Computed values

Within rev-vdW-DF2, the band of the wag of SiH2 bonded to C and Si (mixed with the rock of CH3 bonded to Si; Si-C stretch of CH3 bonded to Si; one mode per cell) at the reacting site after the step SiH3CH3(g) → SiH2CH3* + H* (at the two atoms of one dimer (bare Si and bare Si)) on bare Si(001)-2×1 (2.4 nm² cell) (remark: not checked against measurements; the product may have lower forms) is found to have an out-of-plane IR intensity per cell of 8.6 km/mol.
The band of the O-H stretch of hydrogen-bonded OH bonded to Si (the lower in wavenumber of 2 such; one mode per cell) at the reacting site after the step O-H* + Hf(NMe2)4 → O-Hf(NMe2)3* + HNMe2 on β-Si3N4(0001) with 6.0 OH and 6.0 NH per nm² (1.5 nm² cell) was studied in rev-vdW-DF2 (remark: not checked against measurements; the product may have lower forms), where its out-of-plane IR intensity per cell equals 6.9 km/mol.
Within PBEsol, the band of the C-O stretch of CO bonded to Ru (mixed with the C-O stretch of CO bonded to W; one mode per cell) at the reacting site before the step W(CO)5* → W(CO)4* + CO* (earlier: W(CO)6 dissociates at its bond to CO) on pristine Ru(0001) slab (1.0 nm² cell) (remark: not checked against measurements) is found to have an out-of-plane IR intensity per cell of 11 km/mol.
Within PBEsol, the band of the rock of CH3 bonded to Si (the 2nd highest in wavenumber of 4 such; 2 modes per cell) at the reacting site after the step SiMe3(NMe2) → SiMe3* + NMe2* on bare (110) surface of InP (1.5 nm² cell) (remark: not checked against measurements; the product may have lower forms; rough, from few k-points) is found to have a sum of the two in-plane components of the infrared intensity per cell of 310 km/mol.
Within PBEsol, the band of the Hf-O stretch of OH bonded to Hf (mixed with the bend of OH bonded to Hf; the 3rd highest in wavenumber of 3 such; 2 modes per cell) at the reacting site before the step Hf-O-H* + TiCl4 → Hf-O-TiCl3* + HCl (earlier: HfCl4 binds at O-H and loses Cl as HCl, then H2O replaces the grafted group's Cl with OH, releasing HCl (three times)) on hydroxylated α-cristobalite SiO₂(101) (single silanols, 4.9 OH/nm²) (1.6 nm² cell) (remark: not checked against measurements; rough, from few k-points) is found to have a sum of the two in-plane components of the infrared intensity per cell of 420 km/mol.
The band of the antisymmetric deformation of CH3 bonded to C (4 modes per cell) at the reacting site after the step ZnEt2 → ZnEt* + Et* on pristine Ir(111) slab (1.0 nm² cell) was studied in PBEsol (remark: not checked against measurements; the product may have lower forms), where its out-of-plane IR intensity per cell equals 1.5 km/mol.
The band of the O-H stretch of OH bonded to Hf (one mode per cell) at the reacting site before the step O-H* + MoO2Cl2 → O-MoO2Cl* + HCl on amorphous HfO2 with 6.7 OH per nm² (1.2 nm² cell) was studied in rev-vdW-DF2 (remark: not checked against measurements; one small patch, and a learned potential made the glass), where its out-of-plane IR intensity per cell equals 12 km/mol.
Within PBEsol, the band of the symmetric N-C stretch of CH3 bonded to N (mixed with the rock of CH3 bonded to N; 3 modes per cell) at the reacting site after the step Si-H* + Hf(NMe2)4 → Si-Hf(NMe2)3* + HNMe2 on 4H-SiC(0001) with each surface Si atom singly terminated by hydrogen (1.0 nm² cell) (remark: not checked against measurements; the product may have lower forms) is found to have an out-of-plane IR intensity per cell of 12 km/mol.
The band of the in-plane vibration of H bonded to three Mo (mixed with the up-and-down vibration of H bonded to three Mo; the higher in wavenumber of 2 such; one mode per cell) at the reacting site after the step Et* → CH2=CH2* + H* (earlier: Et is adsorbed alone) on pristine Mo(110) slab (1.1 nm² cell) was studied in rev-vdW-DF2 (remark: not checked against measurements; the product may have lower forms), where its out-of-plane IR intensity per cell equals 0.3 km/mol.
The band of the Hf-O stretch of O bonded to Hf and three La (mixed with the La-O stretch of O bonded to Hf and three La; one mode per cell) at the reacting site before the step O-H* + O-HfCl3* → (O)2HfCl2* + HCl (earlier: HfCl4 binds at O-H and loses Cl as HCl) on hydroxylated hexagonal La2O3(0001), with 10.0 OH per nm² (1.2 nm² cell) was studied in rev-vdW-DF2 (remark: not checked against measurements; one of several forms of this termination), where its out-of-plane IR intensity per cell equals 63 km/mol.
Within rev-vdW-DF2, the band of the skeletal bend at Si bonded to four O (mixed with the skeletal bend at O bonded to C and Si; the lower in wavenumber of 2 such; 5 modes per cell) at the reacting site after the step O-H* + Si(OEt)4 → O-Si(OEt)3* + EtOH on a-InGaZnO₄ terminated by OH at an areal density of 6.9 nm⁻² (1.2 nm² cell) (remark: not checked against measurements; one small patch, and a learned potential made the glass; the product may have lower forms; less sure, as it couples to atoms that were held) is found to have an out-of-plane IR intensity per cell of 19 km/mol.
Within PBEsol, the band of the scissor of CH2 bonded to C and Si (one mode per cell) at the reacting site after the step O-H* + Si(nPr)Cl3 → O-Si(nPr)Cl2* + HCl on surface-hydroxylated α-Al₂O₃(0001) with bridge-bonded OH at an areal density of 15.3 nm⁻² (1.4 nm² cell) (remark: not checked against measurements; the product may have lower forms) is found to have an out-of-plane IR intensity per cell of 1.4 km/mol.
The band of the rock of PH2 bonded to Ge (one mode per cell) at the reacting site after the step PH3(g) → PH2* + H* (at two bonded surface atoms (bare Ge and bare Ge)) on (110)-oriented germanium with hydrogen surface termination outside the reaction site (1.4 nm² cell) was studied in r2SCAN+rVV10 (remark: not checked against measurements; the product may have lower forms), where its out-of-plane IR intensity per cell equals 0.1 km/mol.